DFT results

With G0W0 with the Bethe-Salpeter equation (from r²SCAN), we obtain for monoclinic LiCaMgSiN3 (C2/m) an energy of the lowest direct exciton by G0W0 and the Bethe-Salpeter equation of 4.71 eV and a calculated binding energy of the exciton that the optical gap counts of 0.55 eV.
With G0W0 with the Bethe-Salpeter equation (from r²SCAN), we obtain for monoclinic CaTe3O8 (C2/c) an energy of the lowest direct exciton by G0W0 and the Bethe-Salpeter equation of 3.86 eV and a calculated binding energy of the exciton that the optical gap counts of 0.51 eV.
With G0W0 with the Bethe-Salpeter equation (from r²SCAN), we obtain for trigonal Cs2TeO3 (P321) an energy of the lowest direct exciton by G0W0 and the Bethe-Salpeter equation of 4.49 eV and a calculated binding energy of the exciton that the optical gap counts of 1.67 eV.
Calculations on rhombohedral RbTlO2 (R-3m) with G0W0 with the Bethe-Salpeter equation (from r²SCAN) yield an energy of the lowest direct exciton by G0W0 and the Bethe-Salpeter equation of 2.03 eV and a calculated binding energy of the exciton that the optical gap counts of 0.23 eV.
With G0W0 with the Bethe-Salpeter equation (from r²SCAN), we obtain for monoclinic CsNbSBr4 (C2) an energy of the lowest direct exciton by G0W0 and the Bethe-Salpeter equation of 2.36 eV and a calculated binding energy of the exciton that the optical gap counts of 1.46 eV.